DFT results

At the DFT (PBEsol) level, V6CrRu5 in Immm shows a theoretical E_gap of 0.00 eV. At the r2SCAN meta-GGA level, ordered Cu2SiSe0.5S2.5 in Cm shows a theoretical E_gap of 1.43 eV. Experimentally, PdSe (B34, P42/m) has a band gap of 0.2 eV (polycrystal, thermal gap, n-type). According to HSE06 hybrid DFT, the (101) surface of PdSe in P42/mmc (12.7 Å film) (remark: doubtful) has a theoretical E_gap of 0.47 eV. According to HSE06 hybrid DFT, Ge2TeSeS5 in Cm has a theoretical E_gap of 0.49 eV. At the HSE06 hybrid DFT level, the Ni2AgIn2(11-20) surface in P3m1 (6.4 Å thick film) shows a theoretical E_gap of 0.00 eV. According to DFT (PBEsol), the LaY2In(100) surface in I-4m2 (7.1 Å thick film) has a theoretical E_gap of 0.00 eV. At the DFT-LDA level, HgVO3 in P-1 shows a theoretical E_gap of 1.90 eV. According to HSE06 hybrid DFT, the Ir8Cu(110) surface in I4/mmm (17.2 Å thick film) has a theoretical E_gap of 0.00 eV. At the HSE06 hybrid DFT level, ordered W0.5Mo0.5STe in Pm shows a theoretical E_gap of 1.03 eV. According to HSE06 hybrid DFT, Ga4B2P4SbAs in C222 has a theoretical E_gap of 0.85 eV. At the optB88-vdW level, Nb4CoRu3Al2 in C2 shows a theoretical E_gap of 0.00 eV. At the HISS level, the Hf2N2O(010) surface in P21/m (6.8 Å thick film) shows a theoretical E_gap of 3.56 eV. According to r2SCAN meta-GGA, the (110) surface of RuPtZnAl in F-43m (4.2 Å film) has a theoretical E_gap of 0.00 eV. According to HISS, the Ta2W2VC5(110) surface in I4/mmm (8.7 Å thick film) has a theoretical E_gap of 0.00 eV. At the r²SCAN+rVV10 level, the PdPbF6(11-20) surface in R-3m (7.3 Å thick film) shows a theoretical E_gap of 1.89 eV. At the HSE06 hybrid DFT level, Nb4InTe4Se4 in F-43m shows a theoretical E_gap of 0.00 eV. At the DFT (PBEsol) level, a (11-20) film of MnCuGa (about 8 Å thick, with Li for the outermost Cu) shows a theoretical E_gap of 0.00 eV. According to HSEsol+SOC, Ni7PdCu4Sn4 in Pmmm has a theoretical E_gap of 0.00 eV. At the HISS level, the (100) surface of Ca2ZrO4 in Pbam (8.5 Å film) shows a theoretical E_gap of 4.14 eV. At the optPBE-vdW level, ordered Cd0.4Hg0.6S0.2Te0.8 in Cm shows a theoretical E_gap of 0.00 eV. According to HISS, TaZn3 in P63/mmc has a theoretical E_gap of 0.00 eV. At the HSE06 hybrid DFT level, ordered Hf0.5Ti0.5Ir2Ga in Cmmm shows a theoretical E_gap of 0.00 eV. At the HSE06 hybrid DFT level, the Cs2Po5(001) surface in C2/m (5.3 Å thick film) shows a theoretical E_gap of 1.10 eV. At the HSEsol level, Mg3SnSe4 in I-42m shows a theoretical E_gap of 1.57 eV. According to DFT (PBEsol), the TaNb2Mo3(010) surface in Cmmm (6.9 Å thick film) has a theoretical E_gap of 0.00 eV. At the HSEsol level, the MgNb2Ir2(100) surface in P4/mbm (7.6 Å thick film) shows a theoretical E_gap of 0.00 eV. According to HISS, the InNbO4(110) surface in C2/m (11.1 Å thick film) has a theoretical E_gap of 5.81 eV. According to GAM, the NiAu2Sn4(110) surface in C2/m (7.7 Å thick film) has a theoretical E_gap of 0.00 eV. According to HSE06+D3, a sheet of Ti2PdS6 in P-1 (1 layer) has a theoretical E_gap of 1.03 eV. According to MS0, ZrSnSSe3 in Pm has a theoretical E_gap of 0.95 eV. According to HSE06 hybrid DFT, the V8Au(110) surface in I4/mmm (12.5 Å thick film) has a theoretical E_gap of 0.00 eV. Experiment gives Mg2GeO4 (spinel, Fd-3m) an optical gap of 5.1 eV (film, spectroscopic ellipsometry). According to r2SCAN meta-GGA, Mg2GeO4 in Fddd has a theoretical E_gap of 3.95 eV.